Simulation summary

compound & space group & system & method & remark & result \\
\hline
magnesium beryllium selenide MgBe2Se3 & Cc & sulfur atom occupying a selenium lattice site (S_Se) (next to 3 Be and 1 Mg), 4.17% S & HSE06 & doubtful: the cell may not be fully relaxed & unit-cell edge length a 6.588 Å; lattice parameter b 11.54 Å; c-axis lattice parameter 6.536 Å; relative variation of the volume per atom -0.888 % \\
intermetallic YGaAl2 & P4/mmm & silicon atom occupying an aluminum lattice site (Si_Al), 1 in 16 & r²SCAN & - & unit-cell edge length a 4.216 Å; c-axis lattice parameter 4.274 Å; avg. dopant–NN distance (12 neighbors) 3.003 Å; relative variation of the volume per atom -0.137 % \\